Relaxed structures from a DFT study of interstitial N near the interface of SiO2 on Si3N4

They can include metastable forms and reference structures, such as a clean host or a free molecule. Learned potentials proposed many of the starting structures, and made any amorphous part.

A periodic cell (H11N82O75Si97, charge +1), relaxed in r2SCAN:
265
Lattice="11.3 0 0 0 11.3 0 0.0291 0.0511 25.4063" pbc="T T T"
O 6.279 10.127 0.092
Si 6.833 8.6 0.188
O 8.979 5.846 0.324
N 1.763 6.442 0.343
Si 3.185 9.716 0.288
N 10.693 7.835 0.421
O 10.463 10.545 0.373
Si 9.625 2.209 0.721
O 4.966 5.887 0.749
N 4.152 8.345 0.772
N 1.65 9.243 0.882
O 11.069 2.914 0.983
Si 6.087 4.751 1.034
Si 1.133 1.977 1.082
N 3.756 11.131 1.074
Si 5.498 10.895 1.243
N 8.287 3.051 1.294
Si 3.442 3.795 1.327
Si 9.972 6.569 1.366
N 6.256 1.015 1.606
O 2.534 2.498 1.699
N 5.055 3.475 1.702
N 6.575 7.929 1.767
N 9.257 0.838 1.903
Si 10.603 11.085 1.926
N 11.17 5.479 2.008
Si 1.494 6.091 1.96
Si 7.759 1.559 2.096
N 0.656 0.847 2.263
N 2.68 4.927 2.343
Si 4.995 8.395 2.327
N 7.072 5.229 2.381
Si 1.296 9.148 2.575
Si 5.5 2.134 2.708
Si 8.008 3.858 2.793
N 9.075 7.058 2.821
N 5.208 10.031 2.761
Si 7.318 6.872 2.866
N 10.987 9.737 2.913
Si 3.77 10.999 2.862
H 10.279 9.011 2.978
N 1.451 7.502 3.093
N 7.044 2.521 3.419
H 3.332 7.228 3.429
Si 10.938 4.583 3.458
N 2.426 10.112 3.517
N 4.301 1.235 3.635
N 4.29 7.481 3.617
N 9.461 3.808 3.746
N 0.838 3.395 3.773
Si 0.685 1.664 3.875
Si 2.341 4.216 3.853
H 9.682 1.593 4.25
Si 9.553 6.703 4.449
N 6.659 7.28 4.473
N 10.526 1.191 4.627
N 11.065 6.004 4.645
Si 1.261 6.88 4.749
N 2.328 5.625 4.766
N 1.971 1.085 4.919
N 3.399 3.496 4.987
Si 3.534 1.842 5.107
N 8.371 5.522 5.084
Si 5.088 7.155 5.086
Si 1.913 10.659 5.053
H 7.407 2.43 5.202
Si 8.999 4.008 5.459
N 9.006 7.868 5.571
Si 7.635 6.814 5.799
N 0.44 10.259 5.8
Si 10.42 0.134 5.931
N 8.055 2.692 5.958
Si 3.259 4.946 5.966
N 4.809 5.63 6.009
N 1.79 7.652 6.252
H 5.441 10.64 6.331
N 8.926 10.723 6.302
H 10.668 5.164 6.448
N 4.902 8.244 6.487
N 2.907 10.18 6.463
N 4.215 1.563 6.695
N 10.063 4.398 6.721
Si 8.965 9.044 6.736
Si 3.246 8.483 6.856
Si 4.274 11.167 7.024
N 6.92 6.615 7.324
N 10.981 0.634 7.436
N 2.29 5.143 7.404
Si 5.764 5.289 7.417
Si 1.002 10.721 7.394
Si 7.49 2.499 7.55
N 7.399 9.297 7.546
N 6.092 3.572 7.669
Si 1.78 6.734 7.775
Si 6.18 8.172 7.78
Si 7.966 10.917 7.755
N 6.821 0.907 7.94
N 10.077 8.694 7.891
Si 4.699 2.587 8.109
N 1.964 0.612 8.222
N 0.565 3.209 8.271
Si 10.227 3.813 8.279
N 3.085 7.675 8.403
Si 0.599 1.559 8.478
N 8.993 2.627 8.469
Si 1.967 4.067 8.675
N 4.33 10.882 8.749
N 1.048 9.524 8.765
N 3.31 3.139 8.942
N 4.903 5.56 8.853
N 0.482 6.771 8.925
Si 11.073 8.326 9.086
N 8.918 11.111 9.184
Si 5.755 0.431 9.275
N 5.569 8.176 9.44
Si 4.281 7.014 9.464
Si 2.819 11.307 9.527
Si 9.464 1.41 9.589
H 5.308 5.016 9.607
N 5.145 1.907 9.749
N 10.16 4.773 9.706
N 1.798 9.839 9.819
N 11.152 1.271 10.008
N 1.715 4.803 10.232
H 9.395 4.573 10.335
Si 0.211 5.641 10.275
N 6.518 10.66 10.312
Si 3.66 2.42 10.501
Si 8.109 11.147 10.693
N 2.518 1.13 10.841
N 10.914 8.651 10.786
Si 5.869 9.158 10.826
N 8.494 1.553 10.976
H 8.8 7.077 11.038
N 3.885 6.508 11.061
Si 0.69 0.916 11.429
Si 2.946 5.057 11.404
Si 1.138 9.2 11.391
N 3.744 3.564 11.777
Si 9.979 7.552 11.772
N 11.149 6.247 11.873
O 7.036 8.753 11.925
N 4.465 9.217 11.898
N 0.976 10.665 12.22
Si 3.781 7.673 12.321
N 2.02 8.023 12.31
N 8.741 10.744 12.254
Si 9.115 1.166 12.506
N 10.813 1.616 12.618
O 2.239 5.45 12.821
Si 1.147 6.637 12.939
O 5.677 4.782 12.956
Si 7.444 9.945 13.009
N 6.112 11.093 13.035
Si 4.597 3.595 13.316
N 9.651 8.207 13.315
Si 4.631 10.28 13.319
H 10.203 9.039 13.501
O 3.278 11.16 13.508
O 5.461 2.28 13.619
O 8.081 1.644 13.682
N 4.673 7.095 13.757
Si 1.728 10.741 13.773
Si 6.051 6.017 13.928
O 7.502 6.792 13.891
Si 6.544 1.164 13.977
Si 0.153 1.901 14.158
O 1.268 3.06 14.174
O 0.85 6.917 14.512
Si 8.458 7.973 14.533
O 0.913 0.536 14.599
O 1.577 9.412 14.638
O 3.651 3.778 14.663
N 7.59 9.46 14.657
N 4.862 9.579 14.899
O 10.305 2.227 15.219
O 6.223 5.208 15.332
Si 4.53 7.951 15.262
Si 2.288 3.287 15.435
O 6.423 0.547 15.485
Si 1.549 8.036 15.473
Si 6.306 10.207 15.646
O 3.066 7.64 15.853
O 9.168 7.778 15.964
O 2.447 1.851 16.232
O 5.65 7.433 16.34
O 1.537 4.345 16.459
Si 6.348 6.001 16.733
Si 10.26 1.996 16.817
O 10.518 5.772 16.818
O 0.808 8.263 16.875
O 8.76 1.551 17.14
O 0.1 0.947 17.248
Si 9.336 6.791 17.237
O 6.167 9.961 17.247
O 7.845 6.132 17.341
Si 1.707 0.887 17.372
Si 0.227 4.656 17.417
O 1.985 10.565 17.486
O 10.603 3.351 17.592
O 5.486 5.147 17.756
Si 1.217 9.255 18.111
O 4.682 2.792 18.359
Si 7.978 1.785 18.529
O 7.283 3.251 18.57
Si 5.833 10.77 18.622
O 6.834 0.704 18.699
O 2.263 1.579 18.728
Si 5.805 3.905 18.729
O 9.713 7.497 18.657
O 11.098 9.715 18.748
O 4.376 0.16 18.752
O 0.618 5.114 18.9
Si 3.83 1.644 19.128
O 2.078 8.377 19.195
Si 9.987 8.838 19.547
O 9.06 1.475 19.682
O 8.556 9.552 19.752
O 6.027 9.826 19.929
O 5.722 4.584 20.183
O 3.806 6.521 20.193
Si 0.735 4.954 20.505
Si 2.489 7.443 20.48
O 3.926 2.098 20.674
O 1.83 3.784 20.728
Si 7.369 9.817 20.842
O 1.299 6.422 20.956
Si 4.811 5.579 21.074
O 10.595 8.726 21.059
Si 8.962 0.967 21.216
O 10.645 4.513 21.275
Si 3.121 3.215 21.52
O 7.663 11.301 21.477
O 10.236 0.048 21.588
O 2.878 8.431 21.717
O 5.763 6.521 21.95
O 8.938 2.382 22.007
O 3.973 4.519 21.98
O 7.275 8.681 21.995
Si 10.83 9.948 22.131
Si 10.03 3.51 22.435
O 1.109 10.248 22.352
O 2.643 2.424 22.825
Si 6.792 7.371 22.842
Si 2.172 9.187 22.948
O 11.261 2.624 22.982
O 8.06 6.439 23.249
O 10.125 9.473 23.504
Si 1.374 2.888 23.681
O 9.316 4.278 23.675
O 1.401 4.574 23.748
O 1.259 8.131 23.788
O 3.627 6.508 23.983
O 3.19 9.826 24.049
Si 8.301 5.307 24.396
N 6.073 7.758 24.351
Si 2.495 5.466 24.568
H 9.553 1.742 24.766
O 1.461 1.838 24.923
O 6.891 4.703 24.981
Si 4.667 7.135 25.096
Si 9.932 9.242 25.085
O 3.302 4.2 25.188
O 8.412 8.841 25.322
Si 1.049 7.963 25.375

A periodic cell (H11N82O75Si97, charge -1), relaxed in r2SCAN:
265
Lattice="11.3 0 0 0 11.3 0 0.0291 0.0511 25.4063" pbc="T T T"
O 6.327 10.113 0.115
N 1.792 6.424 0.248
Si 6.904 8.594 0.22
O 9.002 5.921 0.348
Si 3.253 9.703 0.274
O 10.525 10.575 0.303
N 10.747 7.845 0.392
Si 9.651 2.243 0.691
O 5.027 5.882 0.754
N 4.211 8.326 0.774
N 1.703 9.249 0.815
O 11.127 2.906 0.887
Si 1.187 1.965 1.021
Si 6.17 4.771 1.081
N 3.814 11.11 1.067
Si 3.522 3.772 1.238
N 8.351 3.103 1.332
Si 5.55 10.886 1.271
Si 10.029 6.606 1.4
N 6.312 1.012 1.61
O 2.612 2.473 1.604
N 5.123 3.474 1.686
N 9.285 0.846 1.81
N 6.666 7.927 1.794
Si 1.526 6.067 1.864
Si 10.64 11.102 1.871
N 11.204 5.461 1.963
Si 7.809 1.591 2.091
N 0.704 0.846 2.192
N 2.715 4.898 2.208
Si 5.067 8.371 2.333
N 7.133 5.27 2.438
Si 1.337 9.153 2.518
Si 5.541 2.124 2.715
N 11.015 9.732 2.82
N 5.239 10.006 2.772
Si 8.069 3.89 2.864
N 9.192 7.125 2.882
N 1.527 7.49 2.945
H 10.301 9.015 2.918
Si 3.787 10.961 2.867
Si 7.438 6.917 2.962
N 7.086 2.529 3.416
H 3.688 6.809 3.424
Si 10.994 4.602 3.466
N 2.403 10.132 3.491
N 4.344 1.189 3.609
N 4.442 7.445 3.639
N 0.899 3.389 3.686
Si 2.419 4.171 3.726
Si 0.715 1.667 3.805
N 9.518 3.838 3.803
H 9.784 1.972 4.178
N 10.468 1.263 4.423
Si 9.705 6.719 4.54
N 2.487 5.594 4.601
N 11.217 6.003 4.588
Si 1.426 6.862 4.575
N 6.855 7.462 4.566
N 3.548 3.464 4.801
N 1.976 1.113 4.862
N 8.415 5.595 5.019
Si 3.55 1.817 5.057
Si 5.276 7.216 5.123
Si 1.885 10.688 5.073
H 7.451 2.468 5.188
Si 9.051 4.114 5.584
N 0.321 10.403 5.67
Si 10.274 0.312 5.777
Si 3.445 4.898 5.787
N 4.966 5.639 5.915
Si 7.809 6.871 5.904
N 9.303 7.786 5.855
N 8.067 2.738 5.961
N 2.007 7.666 5.987
N 3.049 10.153 6.245
N 8.912 10.683 6.286
H 5.502 10.681 6.441
N 5.047 8.251 6.554
N 4.138 1.557 6.68
Si 3.344 8.524 6.748
N 9.952 4.594 6.852
Si 9.3 9.087 6.912
Si 4.236 11.154 6.993
N 2.483 5.03 7.201
N 10.734 0.858 7.302
Si 5.803 5.284 7.399
Si 1.911 6.635 7.401
N 7.01 6.573 7.381
Si 0.364 10.656 7.38
Si 7.457 2.494 7.542
H 10.884 6.02 7.488
N 6.035 3.554 7.648
Si 6.315 8.14 7.847
N 7.689 9.163 7.762
Si 7.972 10.903 7.764
N 6.775 0.865 7.919
N 10.768 9.312 7.981
Si 4.622 2.596 8.094
N 0.381 6.375 8.052
N 1.616 0.233 8.17
N 0.542 3.193 8.221
Si 10.177 3.835 8.271
N 3.02 7.638 8.264
Si 0.508 1.535 8.404
N 8.886 2.674 8.524
Si 1.906 4.13 8.557
N 4.181 10.861 8.717
N 4.886 5.591 8.804
N 3.205 3.123 8.901
Si 5.638 0.398 9.235
N 8.863 11.166 9.217
N 0.079 7.011 9.288
Si 4.213 7.036 9.396
N 5.53 8.189 9.439
Si 0.12 8.694 9.428
Si 2.563 10.985 9.465
Si 9.382 1.477 9.619
H 5.271 5.051 9.572
N 5.059 1.886 9.704
N 10.189 4.617 9.824
N 1.652 9.573 9.931
N 11.075 1.291 9.985
N 1.669 4.922 10.124
H 9.279 4.715 10.252
N 6.431 10.672 10.312
Si 3.529 2.329 10.413
Si 0.107 5.659 10.384
N 2.397 1.014 10.698
Si 8.023 11.187 10.694
Si 5.81 9.164 10.835
N 8.409 1.584 11.017
N 3.829 6.533 11.018
H 8.792 7.099 11.117
N 10.869 8.784 11.057
Si 2.884 5.061 11.324
Si 0.643 0.888 11.387
Si 1.165 9.253 11.546
N 3.64 3.517 11.706
Si 9.961 7.58 11.864
O 6.978 8.755 11.939
N 4.417 9.214 11.926
N 11.099 6.245 12.005
Si 3.735 7.661 12.319
N 0.969 10.733 12.336
N 8.668 10.756 12.256
Si 9.053 1.169 12.519
N 2.015 8.028 12.459
N 10.752 1.601 12.625
O 2.217 5.432 12.78
O 5.602 4.775 12.924
Si 1.136 6.624 13
Si 7.39 9.95 13.011
N 6.053 11.09 13.053
Si 4.51 3.577 13.235
Si 4.573 10.281 13.331
N 9.597 8.211 13.415
O 5.396 2.284 13.587
H 10.114 9.071 13.569
O 3.256 11.199 13.593
O 8.025 1.637 13.719
N 4.641 7.075 13.761
Si 5.999 5.989 13.918
O 7.444 6.789 13.937
Si 1.695 10.796 13.86
Si 6.477 1.173 13.973
Si 0.094 1.906 14.15
O 1.21 3.07 14.165
O 3.597 3.781 14.617
O 0.859 6.885 14.587
Si 8.382 7.99 14.578
O 0.866 0.581 14.696
O 1.547 9.456 14.727
N 7.53 9.481 14.673
N 4.816 9.57 14.916
O 10.263 2.265 15.229
O 6.184 5.17 15.323
Si 4.513 7.938 15.255
Si 2.245 3.305 15.403
O 6.335 0.569 15.495
Si 1.547 8.044 15.496
Si 6.249 10.225 15.644
O 3.062 7.643 15.888
O 9.06 7.824 16.038
O 2.436 1.893 16.241
O 5.645 7.419 16.332
O 1.492 4.359 16.442
Si 6.327 5.981 16.712
Si 10.235 2.032 16.82
O 10.485 5.814 16.822
O 0.809 8.255 16.909
O 8.748 1.548 17.156
O 0.084 1.01 17.291
Si 9.285 6.801 17.261
O 6.151 9.972 17.256
Si 1.691 0.924 17.366
Si 0.193 4.687 17.401
O 7.817 6.088 17.354
O 1.961 10.6 17.486
O 10.546 3.4 17.593
O 5.457 5.146 17.749
Si 1.216 9.278 18.109
O 4.697 2.786 18.326
Si 7.973 1.792 18.543
O 7.284 3.26 18.573
Si 5.835 10.775 18.631
O 6.829 0.714 18.725
O 2.271 1.593 18.729
Si 5.802 3.91 18.715
O 9.672 7.5 18.688
O 11.088 9.727 18.738
O 4.374 0.159 18.761
O 0.605 5.141 18.885
Si 3.841 1.653 19.107
O 2.099 8.421 19.195
Si 9.986 8.852 19.548
O 9.057 1.498 19.698
O 8.568 9.589 19.765
O 6.04 9.845 19.95
O 5.73 4.596 20.17
O 3.843 6.553 20.183
Si 0.757 4.981 20.486
Si 2.522 7.475 20.465
O 3.969 2.135 20.642
O 1.865 3.817 20.683
O 1.334 6.447 20.932
Si 7.386 9.842 20.861
O 10.625 8.746 21.045
Si 4.842 5.606 21.068
Si 8.984 0.992 21.235
O 10.678 4.539 21.276
Si 3.148 3.242 21.484
O 7.684 11.325 21.5
O 10.262 0.068 21.585
O 2.925 8.463 21.694
O 5.813 6.533 21.939
O 8.966 2.414 22.018
O 3.991 4.546 21.964
O 7.305 8.696 22.001
Si 10.87 9.966 22.12
O 1.153 10.273 22.328
Si 10.066 3.54 22.448
O 2.668 2.412 22.758
Si 6.838 7.379 22.855
Si 2.22 9.212 22.932
O 11.297 2.635 22.954
O 8.111 6.444 23.239
O 10.163 9.468 23.476
Si 1.42 2.881 23.643
O 9.382 4.321 23.693
O 1.472 4.564 23.687
O 1.296 8.146 23.735
O 3.711 6.513 23.957
O 3.262 9.82 24.024
Si 8.357 5.346 24.427
N 6.14 7.756 24.367
Si 2.572 5.457 24.509
H 9.508 1.831 24.722
O 1.524 1.815 24.859
O 6.957 4.725 25.005
O 3.403 4.183 25.092
Si 4.732 7.127 25.102
Si 9.99 9.254 25.067
Si 1.098 7.966 25.327
O 8.468 8.867 25.3

A periodic cell (H11N82O75Si97, charge +1), relaxed in r2SCAN:
265
Lattice="11.3 0 0 0 11.3 0 0.0291 0.0511 25.4063" pbc="T T T"
O 6.264 10.142 0.128
Si 6.835 8.623 0.228
N 1.745 6.463 0.311
Si 3.179 9.729 0.291
O 10.46 10.594 0.326
O 8.955 5.898 0.366
N 10.682 7.87 0.421
Si 9.593 2.261 0.692
O 4.956 5.923 0.781
N 4.144 8.359 0.8
O 11.048 2.952 0.94
N 1.635 9.268 0.859
Si 1.116 2.018 1.054
Si 6.089 4.801 1.072
N 3.739 11.146 1.076
N 8.264 3.103 1.3
Si 3.444 3.829 1.304
Si 5.474 10.914 1.271
Si 9.964 6.623 1.396
N 6.234 1.039 1.614
O 2.518 2.543 1.678
N 5.05 3.513 1.716
N 9.23 0.878 1.85
N 6.585 7.967 1.819
Si 1.479 6.124 1.926
Si 10.581 11.128 1.883
N 11.157 5.511 1.996
Si 7.738 1.598 2.081
N 0.634 0.889 2.224
N 2.675 4.969 2.311
N 7.061 5.287 2.436
Si 4.986 8.415 2.354
Si 1.263 9.194 2.554
Si 5.479 2.158 2.714
Si 7.989 3.897 2.81
N 5.164 10.05 2.791
Si 7.343 6.932 2.944
N 9.101 7.114 2.892
H 10.232 9.053 2.932
N 10.944 9.773 2.862
Si 3.717 11.012 2.865
N 1.434 7.538 3.048
N 7.029 2.548 3.42
Si 10.929 4.612 3.441
H 3.569 6.886 3.431
N 2.342 10.181 3.503
N 4.267 1.252 3.617
N 0.831 3.429 3.736
N 9.448 3.849 3.747
N 4.344 7.484 3.674
Si 0.662 1.701 3.83
Si 2.337 4.236 3.81
H 9.657 1.742 4.11
N 10.452 1.27 4.51
Si 9.6 6.72 4.522
N 11.108 5.997 4.642
N 6.755 7.4 4.59
N 2.373 5.655 4.721
Si 1.291 6.9 4.67
N 1.917 1.147 4.908
N 3.409 3.511 4.931
Si 3.494 1.855 5.073
N 8.38 5.556 5.115
Si 5.171 7.175 5.139
Si 1.857 10.726 5.081
H 7.381 2.468 5.2
Si 8.993 4.03 5.464
N 0.336 10.354 5.722
Si 10.298 0.26 5.822
N 9.195 7.782 5.824
Si 3.309 4.948 5.899
Si 7.722 6.85 5.915
N 8.029 2.72 5.961
N 4.867 5.614 5.962
N 1.795 7.662 6.197
N 3.056 10.171 6.219
H 5.56 10.654 6.328
N 8.886 10.685 6.274
H 10.755 5.071 6.418
N 4.899 8.166 6.633
N 4.175 1.55 6.654
N 10.106 4.346 6.7
Si 3.226 8.561 6.756
Si 9.198 9.076 6.866
Si 4.315 11.146 6.916
N 2.312 5.116 7.342
N 10.75 0.761 7.368
Si 5.752 5.288 7.416
N 6.944 6.577 7.405
Si 0.372 10.532 7.448
Si 7.463 2.502 7.552
Si 1.684 6.652 7.632
N 6.054 3.578 7.684
N 7.59 9.182 7.715
Si 7.957 10.905 7.747
N 6.793 0.89 7.906
Si 6.244 8.139 7.867
N 10.637 9.189 7.918
Si 4.683 2.549 8.078
N 0.59 3.122 8.244
N 1.613 0.13 8.268
Si 10.235 3.755 8.258
Si 0.534 1.45 8.437
N 8.932 2.655 8.488
N 2.853 7.819 8.45
Si 1.958 4.027 8.63
N 4.281 10.911 8.64
N 4.773 5.629 8.774
N 0.377 6.65 8.767
N 3.294 3.099 8.894
N 1.85 8.831 8.96
Si 0.119 8.304 9.114
Si 5.704 0.408 9.235
N 8.857 11.138 9.198
H 5.026 4.995 9.525
Si 4.233 7.047 9.522
N 5.515 8.192 9.478
Si 2.753 11.111 9.482
Si 9.41 1.427 9.593
N 5.132 1.888 9.721
N 10.16 4.697 9.704
N 11.092 1.265 9.998
N 2.284 9.559 10.083
N 1.718 4.801 10.176
Si 0.19 5.594 10.235
N 6.453 10.664 10.314
H 9.446 4.405 10.357
Si 3.623 2.351 10.451
N 2.461 1.072 10.709
Si 8.046 11.175 10.696
N 11.109 8.657 10.757
H 8.904 7.209 10.883
Si 5.849 9.163 10.878
N 8.449 1.576 10.991
N 3.85 6.485 11.084
Si 0.661 0.874 11.399
Si 2.911 5.005 11.396
Si 1.314 9.189 11.463
N 3.721 3.509 11.742
Si 10.058 7.609 11.699
N 11.17 6.254 11.825
O 7.068 8.749 11.905
N 4.5 9.156 11.989
N 0.986 10.657 12.247
N 8.723 10.75 12.236
Si 3.799 7.623 12.392
Si 9.099 1.167 12.503
N 2.063 7.977 12.452
N 10.803 1.597 12.611
O 2.196 5.377 12.81
O 5.673 4.741 12.951
Si 1.14 6.596 12.966
Si 7.453 9.931 13.01
N 6.108 11.061 13.056
Si 4.586 3.553 13.292
N 9.681 8.216 13.256
Si 4.633 10.244 13.37
H 10.214 9.056 13.465
O 5.446 2.241 13.62
O 3.273 11.115 13.554
O 8.074 1.629 13.696
O 7.531 6.756 13.844
N 4.699 7.03 13.794
Si 1.707 10.733 13.807
Si 6.085 5.967 13.927
Si 6.541 1.138 13.989
Si 0.141 1.895 14.151
O 1.258 3.054 14.173
O 0.817 6.863 14.538
Si 8.49 7.941 14.484
O 0.903 0.543 14.62
O 3.646 3.759 14.639
N 7.611 9.421 14.647
O 1.502 9.408 14.674
N 4.881 9.538 14.939
O 10.299 2.231 15.218
O 6.289 5.181 15.335
Si 4.539 7.908 15.284
Si 2.288 3.274 15.427
O 6.435 0.511 15.495
Si 1.524 8.01 15.473
Si 6.334 10.169 15.661
O 3.051 7.621 15.824
O 9.205 7.733 15.911
O 2.462 1.842 16.225
O 5.65 7.396 16.366
O 1.55 4.332 16.461
Si 6.379 5.977 16.739
Si 10.27 1.994 16.816
O 10.534 5.761 16.823
O 0.815 8.231 16.895
O 0.112 0.946 17.243
O 8.773 1.547 17.15
Si 9.359 6.791 17.222
O 7.868 6.137 17.349
O 6.213 9.936 17.266
Si 1.718 0.878 17.363
Si 0.242 4.647 17.422
O 1.995 10.556 17.471
O 10.618 3.345 17.598
O 5.51 5.122 17.751
Si 1.227 9.251 18.108
O 4.704 2.783 18.368
Si 7.996 1.782 18.541
O 7.303 3.247 18.591
O 9.723 7.524 18.633
Si 5.856 10.762 18.627
O 4.396 0.152 18.743
O 6.853 0.699 18.706
O 2.279 1.567 18.72
Si 5.822 3.897 18.743
O 11.11 9.729 18.74
O 0.627 5.117 18.904
Si 3.845 1.633 19.125
O 2.093 8.385 19.196
Si 9.998 8.855 19.54
O 9.077 1.482 19.695
O 8.566 9.561 19.768
O 6.038 9.833 19.945
O 5.738 4.599 20.189
O 3.827 6.537 20.203
Si 0.742 4.966 20.51
Si 2.504 7.454 20.482
O 3.931 2.097 20.67
O 1.834 3.791 20.726
Si 7.38 9.832 20.859
O 1.315 6.431 20.956
O 10.617 8.745 21.05
Si 4.827 5.591 21.084
Si 8.97 0.989 21.234
O 10.647 4.541 21.286
Si 3.129 3.22 21.51
O 7.673 11.318 21.489
O 10.244 0.07 21.606
O 2.886 8.449 21.715
O 8.934 2.411 22.015
O 3.982 4.524 21.975
O 5.774 6.527 21.975
O 7.273 8.703 22.017
Si 10.838 9.963 22.13
Si 10.022 3.545 22.448
O 1.116 10.271 22.358
O 2.643 2.431 22.812
Si 6.793 7.395 22.868
Si 2.178 9.203 22.945
O 11.253 2.654 22.985
O 8.071 6.476 23.276
O 10.115 9.47 23.489
Si 1.378 2.912 23.662
O 9.313 4.315 23.697
O 1.415 4.597 23.72
O 1.248 8.148 23.768
O 3.64 6.54 23.985
O 3.203 9.823 24.051
Si 8.302 5.349 24.427
N 6.08 7.779 24.383
Si 2.5 5.493 24.545
H 9.493 1.813 24.734
O 1.466 1.867 24.905
O 6.886 4.756 25.012
Si 4.666 7.162 25.114
Si 9.925 9.275 25.074
O 3.317 4.231 25.164
O 8.408 8.887 25.345
Si 1.035 7.989 25.356
